breathing pyrochlore Cr₄InLiS₈ by r2SCAN+U → calculated minimum direct energy gap 1.42 eV
Cu2ZnSnTe2Se2 in C2 by hybrid DFT (HSE06) → calculated minimum direct energy gap 0.67 eV, density 5.76 g cm⁻³, energy relative to competing phases 21 meV atom⁻¹
In₂₄RuS₃₆Si₁₁ in No. 1 by hybrid DFT (HSE06) → calculated minimum direct energy gap 0.96 eV
barium zinc nitride (Ba₂ZnN₂) in No. 139 by hybrid DFT (HSE06) → calculated minimum direct energy gap 1.34 eV, calculated band gap in the presence of spin-orbit coupling 1.21 eV
STeTl in No. 14 by hybrid DFT (HSE06) → calculated minimum direct energy gap 0.62 eV
zinc beryllium sulfide (Zn₃BeS₄) in No. 121 by hybrid DFT (HSE06) → calculated minimum direct energy gap 3.99 eV
Cu₂GeHgS₃Se in No. 8 by hybrid DFT (HSE06) → calculated minimum direct energy gap 0.94 eV
lithium strontium nitride (LiSrN) in No. 131 by hybrid DFT (HSE06) → calculated minimum direct energy gap 1.74 eV